Calculated properties

When NaBaHfBiO6 (I-4m2) is calculated with HSEsol, the theoretical VBM–CBM gap is 2.96 eV.
When NbCo (P-6m2) is calculated with LDA (VWN), the magnetic moment per atom is 0.27 μB/atom.
When SrPbTi2O6 (I-42m) (+1% biaxial strain in the (001) plane) is calculated with DFT (PBEsol), the strain perpendicular to the (001) plane is -0.757 %.
When AlTaO4 (Pc) is calculated with r2SCAN meta-GGA, the energy relative to the Pnc2 phase is 0.510 meV atom⁻¹.
When In2GeSiO7 (Cm) ((100) biaxial strain, ε = -1.5%) is calculated with DFT (PBE), the theoretical VBM–CBM gap is 2.31 eV.
We ran PET-MAD-S 1.6 (machine-learned potential) on AgZn3B (P6/mmm) (at p = 6 GPa) and found that its V/N is 12.8 Å³ per atom.
When MoRuN2 (P3m1) (at p = 5 GPa) is calculated with r2SCAN meta-GGA, the relative change in volume ΔV/V_0 is -1.755 %.
We ran MS2 on LiNbSe3 (C2/m) (remark: doubtful: it includes the strain energy of another functional's geometry) and found that its E_f is -0.82 eV atom⁻¹.
When HfGeZr2Se8 (P-42m) is calculated with SevenNet-l3i5 (machine-learned potential), the bulk modulus B_0 is 80 GPa.
When ZrTi2NiSi4 (Pm) is calculated with DFT (PBE) (remark: doubtful: the average over energy may be far from the value at the Fermi level itself, and can even change the other way), the DOS within ~0.2 eV of E_F is 0.577 states/eV per atom.
We ran DFT (PBE) on In4S5Se (C2) ((010) biaxial strain, ε = +0.8%) and found that its energy difference ΔE with respect to the unstrained lattice is 0.605 meV atom⁻¹ and its avg. in-plane stress (+ = tension) is 0.677 GPa.
In experiments on Mn2O3 (phase not stated), the formation enthalpy is -971.1 kJ/mol (298 K). We ran DFT (PBE) on corundum-type Mn2O3 (R-3c) (remark: not the ground state; doubtful: it includes the strain energy of another functional's geometry) and found that its E_f is -1.67 eV atom⁻¹.
When Al2TaNbO8 (Cm) (-1.5% biaxial strain in the (001) plane) is calculated with WC, the electron band mass is 1.35 m_e.
We ran DFT (PBEsol) on CeLaZn4 (Imm2) (+1.5% biaxial strain in the (001) plane) and found that its V/N is 20.6 Å³ per atom.
When Ca2TiRuO6 (P4/mmm) is calculated with r2SCAN+rVV10 (remark: doubtful), the magnetic moment per atom is 0.20 μB/atom.
As measured, C (diamond, Fd-3m) has a band gap of 5.47 eV (300 K). We ran GFN1-xTB (tight binding) on lonsdaleite (C) (P6_3/mmc) and found that its theoretical VBM–CBM gap is 5.73 eV.
When Cd2SSe (R3m) is calculated with PBE+D3, the V/N is 27.0 Å³ per atom.
We ran DFT (PBEsol) on PbGeCSi (Pm) ((001) biaxial strain, ε = +1%) and found that its energy difference ΔE with respect to the unstrained lattice is 1.329 meV atom⁻¹ and its avg. in-plane stress (+ = tension) is 1.004 GPa.
We ran DFT-LDA on Co4SiGe3 (Pm) and found that its V/N is 12.1 Å³ per atom.
We ran optB88-vdW on Cd5Se4Te (I-4m2) (remark: doubtful: the gap is so narrow that the bands may be inverted) and found that its hole effective mass (harmonic mean over directions) is 0.095 m_e.
We ran DFT (PBE) on CdHgSe2 (P-4m2) ((001) biaxial strain, ε = +1%) (remark: without LO-TO splitting) and found that its highest optical phonon frequency at Γ is 166 cm^-1.
When GeHf2N4 (Pm) is calculated with DFT-LDA, the theoretical smallest direct gap is 1.268 eV.
We ran DFT (PBE) on a sheet of ZrSnTe4 (+2% biaxial strain in its plane) (remark: doubtful) and found that its DOS within ~0.2 eV of E_F is 0.370 states/eV per atom.
We ran r2SCAN+SOC on HfSiO4 (F-43m) (-2.4% [111] uniaxial strain) and found that its energy difference ΔE with respect to the unstrained lattice is 3.366 meV atom⁻¹ and its uniaxial stress (tension positive) is -1.903 GPa.
We ran SevenNet-0+D3(BJ) (machine-learned potential) on YLaAl2O6 (P-3m1) and found that its shear modulus (VRH average) is 53.08 GPa, its Hill Young's modulus E_H is 143.5 GPa, its single-crystal elastic constant C11 is 186.7 GPa, its single-crystal elastic constant C12 is 131.5 GPa, its single-crystal elastic constant C13 is 145.9 GPa and its single-crystal elastic constant C33 is 267.3 GPa.
We ran DFT (PBE) on Pb2BiTaO6 (Amm2) and found that its V/N is 17.9 Å³ per atom.
When MoWS6 (P4mm) is calculated with DFT (PBEsol), the V/N is 28.9 Å³ per atom.
When SnSiO4 (Cmmm) (+0.5% uniaxial strain along [100]) is calculated with MACE-MPA-0 (machine-learned potential), the energy difference ΔE with respect to the unstrained lattice is 0.306 meV atom⁻¹ and the uniaxial stress (tension positive) is 1.925 GPa.
We ran GFN1-xTB (tight binding) on W4Se7Te (P3m1) (+1.5% biaxial strain in the (0001) plane) and found that its hole effective mass (harmonic mean over directions) is 0.684 m_e, its energy difference ΔE with respect to the unstrained lattice is 5.084 meV atom⁻¹ and its avg. in-plane stress (+ = tension) is 2.796 GPa.
We ran vdW-DF-cx on spinel CdCr2S4 (Fd-3m) (spins ferromagnetic) and found that its E_f is -0.92 eV atom⁻¹.
We ran PET-OMAD-S (machine-learned potential) on WRu3O8 (C2/m) and found that its lowest Γ-point phonon frequency excluding acoustic modes (imaginary reported as negative) is -193.5 cm^-1.
We ran LDA (VWN) on MgCdSe2 (R-3m) and found that its theoretical VBM–CBM gap is 0.44 eV.